1. Si0.5Ge0.5(100)-(2×1) with its dimer atoms each bearing one Cl, etch step (*Ge)GeCl3 + Cl(g) → *Ge• + GeCl4(g) (Cl• breaking the last Ge-Ge back bond; once the site has reacted with 2 Cl2), initial bonded neighbors of one Ge at the site: Cl 2.17 Å, Cl 2.17 Å, Cl 2.18 Å, Ge 2.57 Å, 1.22 nm² slab cell: transition-state theory on r2SCAN+rVV10 (remark: this method missed its lab check on barriers; a lower path may exist; includes the strain of a crowded layer; one random arrangement of the alloy; semilocal DFT tends to lower or remove radicals' barriers; without the halogen atom's spin-orbit coupling) log10 of the rate of passing over the activation barrier in s⁻¹ per available site, gas reactant at 1 Torr, 25 °C 3.4, log10 of the rate of passing over the activation barrier in s⁻¹ per available site, gas reactant at 1 Torr, 250 °C 3.7, log10 of the rate of passing over the activation barrier in s⁻¹ per available site, gas reactant at 1 Torr, 600 °C 4.0
2. aluminium nitride (AlN), Si_Al, defects of charge +1, no scattering by free electrons or holes, mean over crystal directions: HSE06 (partly with r2SCAN force constants) + T-matrix and Boltzmann transport (remark: the same calculation in r2SCAN missed its lab check on dopants that give free carriers; the defect's scattering is probably a little low) defect concentration nd that lowers κL by 10% at 300 K 9.1e+19 per cm³
3. WO2Br2* on W(110): RPBE//rev-vdW-DF2 (remark: the same calculation in rev-vdW-DF2 missed its lab check; a bond is so stretched that an adsorbate may be little more than its pieces) adsorption energy, with more negative values meaning stronger binding -2.95 eV, ΔEf [W(s), HBr(g), H2O(g), H2(g) reference] -4.02 eV
4. titanium disilicide (TiSi2) in Fddd, Mg diffusion via vacancies, substitutional on the Si site, paired with V_Si, lattice parameters a < b < c: r2SCAN (remark: not checked against measurements) Eb(solute–vacancy), with Eb > 0 for attraction 0.45 eV
5. elemental silicon (Si), Zn_Si-F_i pair, charge 0, spin 1/2, about Cs symmetry, nucleus: Si with 4 Si at 2.35 to 2.36 Å, 3.68 Å from the atom with the most spin: DD-PBE0 on HSE06 geometries (remark: the isotropic part lacks core polarization) Fermi-contact hyperfine coupling a for silicon-29 -19.9 MHz, ²⁹Si anisotropic hyperfine parameter b (with A∥ = a + 2b) -5.70 MHz
6. H-transfer step from adsorbed CH2NH2 to the Mo(111) surface, CH2NH2* → CH2NH* + H*: optB88-vdW//rev-vdW-DF2 (remark: the same calculation in rev-vdW-DF2 missed its lab check) activation barrier relative to the adsorbed reactant 0.94 eV
7. XeF2 adsorbed on hydroxylated m-HfO2(-111), 2.3 terminal + 2.3 bridging OH nm⁻², 0.76 intact molecules per nm²: r2SCAN+rVV10 (remark: at best metastable, as a reacted form is lower in r2SCAN+rVV10) shortest bond from adsorbate F to surface Hf 2.26 angstrom, largest change in Xe-F bond length on adsorption 0.088 angstrom
8. gas-phase reaction Hf(N(CH3)2)4 → Hf(CH3NCH2)(N(CH3)2)2 + HN(CH3)2: transition-state theory on ωB97M(2)//PBE0-D3(BJ) with Lindemann falloff (remark: the same calculation in ωB97M-V missed its lab check on main-group rates; the saddle lies below the separated products) log10 of an upper bound on the rate constant in s⁻¹ at 300 °C, in 100 Pa of N2 -4.1
9. the reaction AlH(N(CH3)3)* → AlH* + N(CH3)3* on Pt(111): rev-vdW-DF2 stretched Al-N bond length in the TS geometry (bond breaking) 3.30 angstrom, TS imaginary mode frequency with a frozen slab (absolute value) 70 1/cm, net charge on the adsorbate at the saddle point (Bader partitioning) 1.47 e, ZPE(TS) − ZPE(reactant state) -0.05 eV
10. originally adsorbate-free (101) facet of anatase TiO2 after an uptake of 3.4 HBr per nm², 1.16 nm² slab cell: r2SCAN+rVV10 mean QTAIM (Bader) atomic charge of added Br bonded to 1 Ti -0.54 e, mean Br-Ti bond length for added Br bonded to 1 Ti 2.450 angstrom
11. aqueous conversion of [Zn(NO2)(H2O)4]⁺ (distorted octahedral, singlet, ligand bound by 2 O) to [Zn(NO2)(H2O)3]⁺ (trigonal bipyramidal, singlet, ligand bound by 2 O), balanced by liquid water; ligand, in any protonation state: nitrite: LC-ωPBE-D3(BJ)/SMD//B3LYP-D4 with no outer waters (remark: not checked against measurements) standard-state Gibbs free energy change (25 °C) 5.3 kJ/mol
12. InGaZnO4 (amorphous, low density, 5.53 g/cm³), In atom (bonded to 5 O at 2.03 to 2.17 Å), defect-free quenched configuration #4: HSE06 on r2SCAN geometries (remark: such values missed their lab check, which had only other elements; a learned potential made the glass; the sign means little, as η is near 1) quadrupole coupling constant C_Q of ¹¹⁵In 220 MHz
13. gas-phase EI fragmentation InFI + e⁻ → [InI]⁺ + F + 2e⁻: ωB97M-V//ωB97X-D3(BJ) (remark: not checked against measurements) thermochemical onset at 0 K 11.65 eV
14. Si on C's site near the interface of SiO2 on 4H-SiC(11-20), 2.0 Å into the 4H-SiC from interface 2, at a site bonded to 4 Si: HISS (remark: one site in one model; one charge is only metastable; the same calculation in HSE06 missed its lab check) Fermi level above the 4H-SiC VBM at which charge states 0 and -1 have equal formation energy 3.74 eV
15. isolated slab with 12 metal-atom layers built from bulk ferroelectric Pca21 Hf0.5Zr0.5O2 in the (101) orientation, P ∥ c, alternating Hf/Zr planes, 1 × (OH⁻ on the P+ face, H⁺ on the P− face) adsorbed per 37 Å²: r2SCAN+rVV10 (remark: not checked against measurements) interlayer spacing between cation layers 1 and 2 (numbered from the positively polarized surface) 1.649 angstrom, interlayer spacing between cation layers 2 and 3 (numbered from the positively polarized surface) 1.838 angstrom, interlayer spacing between cation layers 3 and 4 (numbered from the positively polarized surface) 1.830 angstrom, interlayer spacing between cation layers 4 and 5 (numbered from the positively polarized surface) 1.809 angstrom, interlayer spacing between cation layers 5 and 6 (numbered from the positively polarized surface) 1.811 angstrom, interlayer spacing between cation layers 6 and 7 (numbered from the positively polarized surface) 1.820 angstrom
16. cyclo[C(C)CCHCHCH]* ⟶ CCHCHCHCC* on Al3Sc(111) with mixed Al/Sc termination: RPBE//rev-vdW-DF2 activation barrier relative to the adsorbed reactant 0.51 eV
17. Cl atom loss from gaseous MoHCl4 to form MoHCl3: ωB97M-V//ωB97X-D3(BJ) (remark: not checked against measurements) bond dissociation energy (BDE) at 0 K 2.18 eV
18. amorphous phase of In-Ga-Zn-O with 1:3:6 cation stoichiometry, Zn atom (bonded to 4 O; 2.75 Å from the defect) at interstitial H (charge -1; as a hydroxyl; nearest metals Zn at 2.4 Å, Zn at 2.4 Å, In at 2.6 Å, Zn at 2.7 Å and Zn at 2.7 Å): LAK on r2SCAN geometries (remark: such values missed their lab check; a learned potential made the glass; metals trap two of the electrons, and in HSE06 such forms are almost never as stable as charge +1) electric quadrupole interaction constant C_Q(⁶⁷Zn) 25.5 MHz
19. defect complex of an oxygen vacancy and an added fluorine atom near the a-HfO2/a-SiO2 heterointerface, 0.3 Å into the a-HfO2 from interface 1: HISS (remark: one site in one model; shallow levels aren't counted; its depth differs with its charge) stable charge state at the VBM of amorphous HfO2 1 e, equilibrium defect charge in the n-type limit, EF = EC of amorphous HfO2 -1 e
20. gas-phase dissociative electron attachment e⁻ + PCl2(SMe) → PCl2 + SMe⁻: PBE0-D3(BJ)//ωB97X-D3(BJ) (remark: not checked against measurements) thermochemical onset at 0 K 0.92 eV
21. ligand exchange [Sn(OH)4(H2O)2] + C2H2O4 → [Sn(C2O4)(OH)2(H2O)2] + 2 H2O in water, ligand, in any protonation state: oxalate: ωB97M-V/SMD//B3LYP-D4 with 12 explicit outer waters plus a DLPNO-CCSD(T) correction found without them (remark: not checked against measurements, and ωB97M-V/SMD's mean absolute error on binding constants is 1.8 log units) common logarithm of the reaction equilibrium constant at 25 °C 8.7
22. the gas-phase dissociation BiPh → Bi + Ph: B2GP-PLYP-D3(BJ)//ωB97X-D3(BJ) (remark: not checked against measurements) bond dissociation energy (BDE) at 0 K 2.35 eV
23. tungsten silicide (WSi2) in I4/mmm, Co diffusion via vacancies, W-site substitutional–vacancy pair, vacancy also on the W site: r2SCAN Bader charge on Co at the saddle point -0.38 e, transition-state cobalt magnetic moment 0.04 μB, relaxation volume ΔV_rel at the transition state 5.1 Å^3, shortest Co–Si separation in the transition-state geometry 2.33 angstrom, shortest Co–W separation in the transition-state geometry 2.89 angstrom
24. lone vanadium atom on a free-standing one-layer InSe membrane with one missing Se atom in the top face: RPBE on r2SCAN+rVV10 geometries (remark: not checked against measurements; leaving the opening costs more) through-sheet diffusion barrier from the deepest site 1.59 eV